| Formula | Space group | System | Method | Remark | Result |
|---|---|---|---|---|---|
| β-Ga2O3 | - | vacancy–S defect pair (Vac_O–S_O), O site (3 × Ga, 1.84–1.94 Å), q = 0 | r2SCAN | such values missed their lab check, which had only other elements | initial-state Ga 2p binding-energy shift from the perfect crystal (one atom 1.1 Å from the defect's centre) 0.41 eV; initial-state Ga 2p binding-energy shift from the perfect crystal (one atom 2.2 Å from the defect's centre) 0.22 eV; initial-state Ga 2p binding-energy shift from the perfect crystal (one atom 2.5 Å from the defect's centre) 0.08 eV; initial-state Ga 2p binding-energy shift from the perfect crystal (one atom 3.3 Å from the defect's centre) 0.53 eV; initial-state Ga 2p binding-energy shift from the perfect crystal (one atom 3.4 Å from the defect's centre) 0.12 eV |
| zinc-blende AsGa | - | Si–O defect pair (Si_Ga–O_As), defect charge of 0 | r2SCAN | such values missed their lab check, which had only other elements; one k-point can split like atoms by about 0.3 eV | initial-state Ga 2p binding-energy shift from the perfect crystal (one atom 2.4 Å from the defect's centre) 0.45 eV; initial-state Ga 2p binding-energy shift from the perfect crystal (mean over 2 atoms 2.9 Å from the defect's centre) 0.25 eV; initial-state Ga 2p binding-energy shift from the perfect crystal (mean over 2 atoms 4.0 Å from the defect's centre) 0.00 eV; initial-state Ga 2p binding-energy shift from the perfect crystal (one atom 4.2 Å from the defect's centre) 0.09 eV; initial-state Ga 2p binding-energy shift from the perfect crystal (one atom 5.3 Å from the defect's centre) 0.25 eV; initial-state Ga 2p binding-energy shift from the perfect crystal (one atom 5.9 Å from the defect's centre) -0.22 eV |
| InGaZnO4 | P2/m | Al on Ga's site next to Li on Zn's site, Ga and Zn ordered in rows, charge -1 | r2SCAN | such values missed their lab check, which had only other elements | initial-state Ga 2p binding-energy shift from the perfect crystal (one atom 2.7 Å from the defect's centre) -0.36 eV; initial-state Zn 2p binding-energy shift from the perfect crystal (one atom 2.8 Å from the defect's centre, the lower in value of 2 sorts there) -0.42 eV; initial-state Zn 2p binding-energy shift from the perfect crystal (one atom 2.8 Å from the defect's centre, the higher in value of 2 sorts there) -0.32 eV; initial-state Ga 2p binding-energy shift from the perfect crystal (one atom 2.8 Å from the defect's centre) -0.47 eV; initial-state Zn 2p binding-energy shift from the perfect crystal (one atom 4.3 Å from the defect's centre) -0.33 eV; initial-state Ga 2p binding-energy shift from the perfect crystal (one atom 4.3 Å from the defect's centre) -0.22 eV |
| wurtzite GaN | - | H–F defect pair (H_i–F_i), defect charge of 0 | r2SCAN | such values missed their lab check, which had only other elements | initial-state Ga 2p binding-energy shift from the perfect crystal (one atom 1.8 Å from the defect's centre) 0.60 eV; initial-state Ga 2p binding-energy shift from the perfect crystal (mean over 2 atoms 2.3 Å from the defect's centre) 0.08 eV; initial-state Ga 2p binding-energy shift from the perfect crystal (mean over 2 atoms 2.9 Å from the defect's centre) -0.12 eV; initial-state Ga 2p binding-energy shift from the perfect crystal (one atom 3.1 Å from the defect's centre) -0.02 eV; initial-state Ga 2p binding-energy shift from the perfect crystal (one atom 3.4 Å from the defect's centre) -0.02 eV; initial-state Ga 2p binding-energy shift from the perfect crystal (one atom 4.5 Å from the defect's centre) 0.24 eV |